r²SCAN + Boltzmann transport with a constant mean free path gives klockmannite cupric selenide (P6_3/mmc) (r2SCAN-optimized geometry) (remark: this method missed its lab check; so anisotropic that a polycrystal's value can lie far from the mean) an ordinary Hall effect (OHE) coefficient in a weak a-axis magnetic field at 295 K (negative for electrons) of 4.81 ×10⁻¹⁰ m³/C, a low-field ordinary Hall coefficient RH at 295 K for B ∥ c of 7.78 ×10⁻¹⁰ m³/C and a direction-averaged ordinary low-field Hall coefficient RH at 295 K (negative for electrons) of 5.80 ×10⁻¹⁰ m³/C. HSE06 gives V_O–B_Si in sinoite (disilicon dinitride oxide) (charge 0, spin 1/2, about C1 symmetry, nucleus: N with 3 Si at 1.72 to 1.73 Å, 1.73 Å from the atom with the most spin) a p contribution to the site's PAW-sphere spin magnetisation of 0.042 electrons. r²SCAN+rVV10 predicts that polar orthorhombic (Pca21) Hf0.5Zr0.5O2 with Gd on 3.12% of the cation sites and Ta on 3.12% of the cation sites (zero stress, one Hf15Zr15GdTaO64 special quasirandom structure (SQS)) has an average Born effective charge of Gd of 4.06 e, an average Born effective charge of Hf of 5.26 e, an average Born effective charge of Zr of 5.33 e, an average Born effective charge of Ta of 6.24 e and an average Born effective charge of O of -2.64 e. r²SCAN+rVV10 predicts that the reaction Ru(PhEt)(Et-chd) → Ru(PhEt)* + Et-chd* (Ru(PhEt)(Et-chd) = (1-ethyl-1,4-cyclohexadiene)(ethylbenzene)ruthenium) at a full inhibitor layer of pyridine (bound by pyridine → pyridine*; 2.5 per nm²), less one molecule per cell, on bare Ru(0001) (1.57 nm² cell) (remark: not checked against measurements; the top may be a constrained point on the way into the layer) has a transition-state energy relative to the separated reactants of -1.04 eV and a ΔE‡ shift of the TS level by the inhibitor (inhibited − uninhibited, best site on each) of 1.07 eV.